Computed values

Within a learned potential, on a structure that the potential relaxed and DFT didn't, CsCeBCO6 (Cc) is found to have a MLIP-relaxed volume (no DFT relaxation) of 14.11 Å³ per atom, a MLIP formation energy (MLIP-relaxed structure, no DFT relaxation) of -2.602 eV atom⁻¹ and a MLP-predicted formation energy with respect to competing phases for a structure relaxed by the MLP only, without DFT of 51 meV atom⁻¹. Pb2CuTiO5 (I4mm) was studied in a learned potential, on a structure that the potential relaxed and DFT didn't, where its MLIP-relaxed volume (no DFT relaxation) equals 14.91 Å³ per atom, its MLIP formation energy (MLIP-relaxed structure, no DFT relaxation) equals -1.713 eV atom⁻¹ and its MLP-predicted formation energy with respect to competing phases for a structure relaxed by the MLP only, without DFT equals 79 meV atom⁻¹. Tl4Ga2Sn2Te7 (I4/mcm) was studied in a learned potential, on a structure that the potential relaxed and DFT didn't, where its MLIP-relaxed volume (no DFT relaxation) equals 31.71 Å³ per atom, its MLIP formation energy (MLIP-relaxed structure, no DFT relaxation) equals -0.234 eV atom⁻¹ and its MLP-predicted formation energy with respect to competing phases for a structure relaxed by the MLP only, without DFT equals 135 meV atom⁻¹. Within a learned potential, on a structure that the potential relaxed and DFT didn't, HfOH (P4/nmm) is found to have a MLIP-relaxed volume (no DFT relaxation) of 10.05 Å³ per atom, a MLIP formation energy (MLIP-relaxed structure, no DFT relaxation) of -2.014 eV atom⁻¹ and a MLP-predicted formation energy with respect to competing phases for a structure relaxed by the MLP only, without DFT of 204 meV atom⁻¹. TaTcO6 (R3) was studied in a learned potential, on a structure that the potential relaxed and DFT didn't, where its MLIP-relaxed volume (no DFT relaxation) equals 12.94 Å³ per atom, its MLIP formation energy (MLIP-relaxed structure, no DFT relaxation) equals -1.906 eV atom⁻¹ and its MLP-predicted formation energy with respect to competing phases for a structure relaxed by the MLP only, without DFT equals 134 meV atom⁻¹. Ni2AlSi (P6_3/mmc) was studied in a learned potential, on a structure that the potential relaxed and DFT didn't, where its MLIP-relaxed volume (no DFT relaxation) equals 12.06 Å³ per atom, its MLIP formation energy (MLIP-relaxed structure, no DFT relaxation) equals -0.573 eV atom⁻¹ and its MLP-predicted formation energy with respect to competing phases for a structure relaxed by the MLP only, without DFT equals 12 meV atom⁻¹. Ta4NiH5 (Cccm) was studied in a learned potential, on a structure that the potential relaxed and DFT didn't, where its MLIP-relaxed volume (no DFT relaxation) equals 9.28 Å³ per atom, its MLIP formation energy (MLIP-relaxed structure, no DFT relaxation) equals -0.117 eV atom⁻¹ and its MLP-predicted formation energy with respect to competing phases for a structure relaxed by the MLP only, without DFT equals 74 meV atom⁻¹. NaBaV2O6 (P4/mmm) was studied in a learned potential, on a structure that the potential relaxed and DFT didn't, where its MLIP-relaxed volume (no DFT relaxation) equals 11.11 Å³ per atom, its MLIP formation energy (MLIP-relaxed structure, no DFT relaxation) equals -2.596 eV atom⁻¹ and its MLP-predicted formation energy with respect to competing phases for a structure relaxed by the MLP only, without DFT equals 137 meV atom⁻¹. Within a learned potential, on a structure that the potential relaxed and DFT didn't, CuVO3 (R3c) is found to have a MLIP-relaxed volume (no DFT relaxation) of 9.85 Å³ per atom, a MLIP formation energy (MLIP-relaxed structure, no DFT relaxation) of -1.761 eV atom⁻¹ and a MLP-predicted formation energy with respect to competing phases for a structure relaxed by the MLP only, without DFT of 57 meV atom⁻¹. GaAl2Te4 (C2/m) was studied in a learned potential, on a structure that the potential relaxed and DFT didn't, where its MLIP-relaxed volume (no DFT relaxation) equals 36.58 Å³ per atom, its MLIP formation energy (MLIP-relaxed structure, no DFT relaxation) equals -0.317 eV atom⁻¹ and its MLP-predicted formation energy with respect to competing phases for a structure relaxed by the MLP only, without DFT equals 215 meV atom⁻¹. Within a learned potential, on a structure that the potential relaxed and DFT didn't, Li4CoFeS4 (P1) is found to have a MLIP-relaxed volume (no DFT relaxation) of 16.60 Å³ per atom, a MLIP formation energy (MLIP-relaxed structure, no DFT relaxation) of -1.062 eV atom⁻¹ and a MLP-predicted formation energy with respect to competing phases for a structure relaxed by the MLP only, without DFT of 73 meV atom⁻¹. Rh2InTe (Pmn2_1) was studied in a learned potential, on a structure that the potential relaxed and DFT didn't, where its MLIP-relaxed volume (no DFT relaxation) equals 18.27 Å³ per atom, its MLIP formation energy (MLIP-relaxed structure, no DFT relaxation) equals -0.394 eV atom⁻¹ and its MLP-predicted formation energy with respect to competing phases for a structure relaxed by the MLP only, without DFT equals 78 meV atom⁻¹.